DFT results

one V atom on a free-standing 1H-WSe$_2$ monolayer with a top-bottom Se vacancy pair at the closest possible separation, at the saddle point for penetration through the sheet by r2SCAN+rVV10 -> magnitude of z relative to the sheet midplane 0.49 angstrom, net atomic charge of V from Bader analysis 0.58 e, Hirshfeld atomic spin moment, V 0.24 Bohr magnetons, total magnetisation 1 Bohr magnetons, nearest-neighbor V–W distance 2.21 angstrom, nearest-neighbor V–Se distance 2.65 angstrom
single Zr atom on freestanding 1H-phase WS$_2$ monolayer with two S vacancies on opposite faces at nearest sites, relaxed adsorption geometry by r2SCAN+rVV10 (remark: this method missed its lab check) -> magnitude of z relative to the sheet midplane 2.06 angstrom
one In atom on free-standing monolayer h-BN with a single B vacancy whose 3 rim atoms are replaced by O, where it lands by r2SCAN+rVV10 (remark: this method missed its lab check) -> magnitude of z relative to the sheet midplane 2.55 angstrom
single Nb atom on suspended h-BN monolayer with a tetravacancy centred on one N whose 6 edge atoms are substituted by O, relaxed adsorption geometry by r2SCAN+rVV10 (remark: this method missed its lab check) -> magnitude of z relative to the sheet midplane 1.96 angstrom
one Al atom on free-standing monolayer graphene with a pore from four removed atoms (one C and its three nearest neighbours) edged by 6 atoms each bearing one H, relaxed adsorption geometry by r2SCAN+rVV10 (remark: this method missed its lab check) -> magnitude of z relative to the sheet midplane 1.74 angstrom
single Rh atom on free-standing graphene with a C monovacancy whose 3 edge atoms are substituted by N, relaxed adsorption geometry by r2SCAN+rVV10 (remark: this method missed its lab check) -> magnitude of z relative to the sheet midplane 1.50 angstrom
one Pt atom on free-standing pristine monolayer 1H-MoS2, at 2% biaxial tension, at the transition state for passing through by r2SCAN+rVV10 -> magnitude of z relative to the sheet midplane 0.27 angstrom, net atomic charge of Pt from Bader analysis -0.07 e, Hirshfeld atomic spin moment, Pt 0.15 Bohr magnetons, total magnetisation 0 Bohr magnetons, nearest-neighbor Pt–S distance 2.27 angstrom, nearest-neighbor Pt–Mo distance 2.47 angstrom
Co (single atom) / free-standing pristine 1L 1H-MoTe$_2$, relaxed adsorption geometry by r2SCAN+rVV10 (remark: this method missed its lab check) -> magnitude of z relative to the sheet midplane 2.66 angstrom
Na single atom on defective free-standing 1H-WS$_2$ monolayer with a seven-atom vacancy (1 W + its 6 S neighbours), at the saddle point for penetration through the sheet by r2SCAN+rVV10 -> magnitude of z relative to the sheet midplane 0.00 angstrom, net atomic charge of Na from Bader analysis 0.76 e, Hirshfeld atomic spin moment, Na 0.12 Bohr magnetons, total magnetisation 5 Bohr magnetons, nearest-neighbor Na–W distance 3.13 angstrom, distortion energy of the sheet 0.04 eV
Zr (single atom) / free-standing pristine 1L 1H-NbS$_2$, relaxed adsorption geometry by rev-vdW-DF2 (remark: the same calculation in r2SCAN+rVV10 missed its lab check) -> magnitude of z relative to the sheet midplane 2.52 angstrom
Ag (single atom) / free-standing pristine 1L 1H-TaS$_2$, at the saddle point for penetration through the sheet by rev-vdW-DF2 -> magnitude of z relative to the sheet midplane 1.52 angstrom, net atomic charge of Ag from Bader analysis 0.21 e, Hirshfeld atomic spin moment, Ag 0.00 Bohr magnetons, total magnetisation 0 Bohr magnetons, nearest-neighbor Ag–S distance 2.28 angstrom, nearest-neighbor Ag–Ta distance 2.81 angstrom
Mg single atom on defective free-standing 1H-WSe$_2$ monolayer with a seven-atom vacancy (1 W + its 6 Se neighbours), at the global minimum of the potential energy surface by r2SCAN+rVV10 -> magnitude of z relative to the sheet midplane 0.00 angstrom, net atomic charge of Mg from Bader analysis 1.47 e, Hirshfeld atomic spin moment, Mg 0.02 Bohr magnetons, total magnetisation 2 Bohr magnetons, nearest-neighbor Mg–W distance 3.15 angstrom